| Compound | Space group | System | Theory | Remark | Result |
|---|---|---|---|---|---|
| rutile (O2Ti) | - | Ru substituting for Ti, charge 0, spin 1, about D2h symmetry, nucleus: O with 2 Ti at 1.91 to 1.97 Å and 1 Ru at 2.00 Å, 2.0 Å from the atom with the most spin, mean of 4 alike | r2SCAN on HSE06 geometries | - | nuclear quadrupole coupling constant of ¹⁷O -3.64 MHz; local spin population from Voronoi analysis 0.052 electrons |
| HfZrO4 | Pc | Al on Zr's site next to W on Hf's site, polar orthorhombic phase, Hf and Zr in alternate (001) planes, charge -1, spin 1, about C1 symmetry, nucleus: O with 1 W at 2.10 Å, 2 Zr at 2.15 to 2.27 Å and 1 Hf at 2.25 Å, 2.1 Å from the atom with the most spin | PBEsol on HSE06 geometries | the sign means little, as η is near 1 | nuclear quadrupole coupling constant of ¹⁷O 1.44 MHz |
| rutile GeO2 | - | O vacancy complexed with Si substituting for Ge, charge +1, spin 1/2, about C2v symmetry, nucleus: O with 3 Ge at 1.87 to 1.93 Å, 1.87 Å from the atom with the most spin | r2SCAN on HSE06 geometries | this charge is never the stable one | nuclear quadrupole coupling constant of ¹⁷O 8.85 MHz; local spin population from Voronoi analysis 0.106 electrons |
| ferroelectric orthorhombic HfO2 | - | Ta substituting for Hf, charge -1, spin 1, about C1 symmetry, nucleus: O with 2 Hf at 2.08 Å and 1 Ta at 2.12 Å, 2.12 Å from the atom with the most spin | r2SCAN on HSE06 geometries | the electron may be partly the host's own | nuclear quadrupole coupling constant of ¹⁷O 1.93 MHz; local spin population from Voronoi analysis 0.065 electrons |
| corundum (Al2O3) | - | Os substituting for Al, charge 0, spin 1/2, about C3 symmetry, nucleus: O with 4 Al at 1.84 to 1.98 Å, 3.85 Å from the atom with the most spin, mean of 3 alike | r2SCAN on HSE06 geometries | - | nuclear quadrupole coupling constant of ¹⁷O 2.16 MHz; local spin population from Voronoi analysis 0.002 electrons |
| monoclinic O2Zr | P21/c | O vacancy complexed with Cl substituting for O, charge +2, spin 1/2, on the O site with 3 Zr at a mean 2.09 Å and the O site with 3 Zr at a mean 2.09 Å, about C1 symmetry, nucleus: O with 4 Zr at 2.09 to 2.27 Å, 2.09 Å from the atom with the most spin | r2SCAN on HSE06 geometries | - | nuclear quadrupole coupling constant of ¹⁷O -0.76 MHz; local spin population from Voronoi analysis 0.011 electrons |
| hafnon (HfO4Si) | - | O vacancy complexed with Ti substituting for Hf, charge +1, spin 1/2, about Cs symmetry, nucleus: O with 1 Si at 1.65 Å, 1 Hf at 2.19 Å and 1 Ti at 2.19 Å, 2.19 Å from the atom with the most spin | DD-PBE0 on HSE06 geometries | the sign means little, as η is near 1 | nuclear quadrupole coupling constant of ¹⁷O 3.71 MHz |
| alpha-quartz SiO2 | P3221 | Al on Si's site next to S on O's site, charge +2, spin 1/2, about C1 symmetry, nucleus: O with 2 Si at 1.59 to 1.64 Å, 3.9 Å from the atom with the most spin | r2SCAN on HSE06 geometries | - | nuclear quadrupole coupling constant of ¹⁷O -5.46 MHz; local spin population from Voronoi analysis 0.004 electrons |
| wurtzite ZnO | P63mc | Cu on Zn's site next to N on O's site, charge +3, spin 1/2, about Cs symmetry, nucleus: O with 1 N at 1.25 Å, 1.25 Å from the atom with the most spin | r2SCAN on HSE06 geometries | may be spin-contaminated | nuclear quadrupole coupling constant of ¹⁷O -7.32 MHz; local spin population from Voronoi analysis 0.333 electrons |
| rutile O2Sn | P42/mnm | Ga substituting for Sn complexed with Al substituting for Sn, charge -1, spin 1/2, about Cs symmetry, nucleus: O with 1 Al at 2.09 Å, 1 Sn at 2.19 Å and 1 Ga at 2.23 Å, with the most spin | r2SCAN on HSE06 geometries | - | nuclear quadrupole coupling constant of ¹⁷O -11.7 MHz; local spin population from Voronoi analysis 0.819 electrons |
| monoclinic Ga2O3 | - | Hf substituting for Ga complexed with Ca substituting for Ga, charge +1, spin 1/2, on the Ga site with 6 O at a mean 2.00 Å and the Ga site with 6 O at a mean 2.00 Å, about C1 symmetry, nucleus: O with 3 Ga at 1.84 to 1.97 Å, 2.77 Å from the atom with the most spin | r2SCAN on HSE06 geometries | - | nuclear quadrupole coupling constant of ¹⁷O 3.35 MHz; local spin population from Voronoi analysis 0.106 electrons |